Calculated properties

| Crystal | Space group | System | Functional | Lattice parameter along the a axis [angstrom] | Average distance from the dopant site to its 12 nearest neighbors [angstrom] | Relative change in mean atomic volume [%] |
|---|---|---|---|---|---|---|
| Ni3In | Pm-3m | Ru substituting for In, 12.5% Ru | DFT (PBEsol) | 3.663 | 2.507 | -1.610 |